Simulation summary

Si(001)-(2×1) surface terminated with hydrogen except at the reaction site, band of the scissor of SbH2 bonded to Ge (one mode per cell) at the reacting site after the step SbH3(g) → SbH2* + H* (at the two atoms of one dimer (bare Ge and bare Ge)), cell area 2.4 nm²; rev-vdW-DF2 (remark: the product may have lower forms); vibrational frequency in the harmonic approximation 785 cm^-1
hydroxylated m-HfO₂(1̄11) with 2.3 terminal and 2.3 bridging OH groups per nm², band of the O-H stretch of OH bonded to Hf and Zn (one mode per cell) at the reacting site after the step O-H* + ZnEt2 → O-ZnEt* + C2H6, cell area 1.3 nm²; rev-vdW-DF2 (remark: such values missed their lab check in r2SCAN+rVV10; the product may have lower forms); vibrational frequency in the harmonic approximation 3643 cm^-1
amorphous SiO2 with 4.1 OH per nm², band of the wag of CH2 bonded to C and Si (mixed with the rock of CH3 bonded to C; one mode per cell) at the reacting site after the step O-H* + Si(nPr)(OMe)3 → O-Si(nPr)(OMe)2* + MeOH, 1.5 nm² cell; r²SCAN+rVV10 (remark: such values missed their lab check in r2SCAN+rVV10; one small patch, and a learned potential made the glass; the product may have lower forms); vibrational frequency in the harmonic approximation 1231 cm^-1
β-Si3N4(0001) with 6.0 NH2 and 6.0 NH per nm², band of the bend of NH bonded to Hf and Si (mixed with the symmetric N-C stretch of CH3 bonded to N; one mode per cell) at the reacting site after the step N-H* + Hf(NMe2)4 → N-Hf(NMe2)3* + HNMe2, 1.5 nm² cell; rev-vdW-DF2 (remark: such values missed their lab check in r2SCAN+rVV10; the product may have lower forms); vibrational frequency in the harmonic approximation 952 cm^-1
α-Al₂O₃ [#167], interstitial O, charge 0, C2 symmetry, local vibrational mode: the only one, mainly a stretch of O-O; HSE06 at r²SCAN's lattice (remark: its lab check passed, but had no case like this); vibrational frequency in the harmonic approximation 1101 cm^-1
Ge, H in an interstitial position adjacent to B on a lattice site, at the measured lattice, charge 0, C3v symmetry, local vibrational mode: the highest of 4, mainly a stretch of B-H; hybrid DFT (HSE06) (remark: rough, as the stretch pulls hard on its neighbours); harmonic vibrational frequency (64-site supercell, single k-point) 1964 cm^-1